Computed values

Formula  Symmetry  System  Method  Remark  Result  measured
In3B2As5  Imm2, #44  -  DFT (PBEsol)  -  bulk modulus B_0 75 GPa  -
BiTeF  P6_3mc, #186  -  DFT (PBEsol)  -  minimum optical phonon frequency ω_min at the Γ point (imaginary modes negative) 11.73 cm^-1; mean high-frequency relative permittivity 9.521; c-axis lattice thermal conductivity at 300 K 0.603 W/m·K; isotropically averaged refractive index n(λ → ∞) 3.086  -
RbMg4P3  P4/mmm, #123  -  PET-OMat-S (machine-learned potential)  -  c44 6.43 GPa; ν_VRH 0.256  -
AgPbAlTe3  Cm, #8  -  r2SCAN meta-GGA  -  minimum optical phonon frequency ω_min at the Γ point (imaginary modes negative) 27.07 cm^-1  -
ordered In0.2Al0.8As0.8Sb0.2  R3m, #160  constrained to the InAl4P4Sb lattice  DFT (PBEsol)  -  minimum optical phonon frequency ω_min at the Γ point (imaginary modes negative) 25.47 cm^-1  -
InTiPt6  P4/mmm, #123  -  DFT (PBEsol)  -  c33 336.0 GPa; c44 105.9 GPa; ν_VRH 0.328; polycrystalline longitudinal elastic wave velocity v_l 4.527 km s⁻¹; v_t (polycrystal) 2.290 km s⁻¹; Debye temperature from elastic constants 307.5 K  -
ZrS3  P21/m  -  DFT-LDA  -  V/N 19.5 A^3/atom  -
CaIrN  P42/mmc  -  DFT (PBEsol)  -  formation energy per atom -0.68 eV atom⁻¹  -
AlRhF6  R-3, #148  under uniaxial strain of +3% in the [1-100] direction, other dimensions fixed  r2SCAN meta-GGA  -  strain energy per atom 3.205 meV per atom; uniaxial stress (tension positive) 2.995 GPa  -
TiNbGe2As2  P4mm, #99  -  BEEF-vdW  -  V/N 17.1 A^3/atom  -
HgZn2Te3  C222_1, #20  -  DFT (PBEsol)  -  formation energy per atom -0.31 eV atom⁻¹  -
TiGeSi2O8  Immm, #71  +1.6% biaxial strain parallel to (001)  DFT (PBEsol)  -  strain energy per atom 10.42 meV per atom; average in-plane stress (tensile positive) 11.36 GPa  -
CsKH2I4  I422  at 2 GPa  DFT (PBEsol)  -  theoretical band gap 3.55 eV  -
Pd4ZnCuAl2  Cmmm, #65  -  HSE06 hybrid DFT  without LO-TO splitting  ω_max(Γ) 286 cm^-1  -
TiO2  Pna21  +2% uniaxial strain along [010], other dimensions held  r2SCAN meta-GGA  -  theoretical band gap 3.68 eV  unstrained TiO2 (phase not stated): band gap = 3.0 eV (298 K)
ordered Mg0.5Hg0.5S  Pmn2_1, #31  constrained to the MgHgSe2 lattice  r2SCAN meta-GGA  -  theoretical minimum vertical band gap 1.780 eV  -
TaW2Nb2  I4/mmm, #139  -  MACE-MPA-0 (machine-learned potential)  -  formation energy per atom -0.08 eV atom⁻¹  -
Ti6RuTe2  P-62m  -  HSE06 hybrid DFT  -  density of states within about 0.2 eV of the Fermi energy 0.642 states/eV per atom  -
K2HSBr  P2_1/m, #11  -  PET-MAD-S 1.6 (machine-learned potential)  -  bulk modulus B_0 16 GPa  -
BaSrCu3O5  Amm2, #38  -2% biaxial strain parallel to (001)  r2SCAN meta-GGA  -  maximum distance from O to its first-shell neighbors 2.082 angstrom; out-of-plane strain ε_⊥ for the (001) orientation 1.885 %  -
SnAs2Te4  R-3m, #166  -  r²SCAN+rVV10  -  density 6.338 g/cm^3; avg. NN distance r_NN 2.927 angstrom; a 4.160 angstrom; c-axis lattice parameter 40.85 angstrom; average of the 6 shortest interatomic distances from the Sn site 3.091 angstrom  -
ordered Cd0.5Hg0.25Zn0.25Se0.25S0.75  Pmm2, #25  -  Stillinger-Weber (force field)  -  v_t (polycrystal) 2.469 km s⁻¹; Debye temperature from elastic constants 282.5 K  -
Mo3Zn  Pm-3n  -  PET-OMat-S (machine-learned potential)  -  formation energy per atom 0.08 eV atom⁻¹  -
Cd2AsP3  C2  -  PET-MAD-S 1.6 (machine-learned potential)  -  bulk modulus B_0 44 GPa  -